crystal & space group & case & theory & surface energy referenced to the bulk and molecular H$_{2}$ [J m-2] \\
\hline
zinc-blende silicon carbide & - & (110) slab, H-terminated 4.6 Å slab & PBE & -0.112 \\
open-framework Si (Si24) & Cmcm & (001) surface, 12.7 Å film, hydrogen-capped & MACE-MPA-0 (machine-learned potential) & 0.090 \\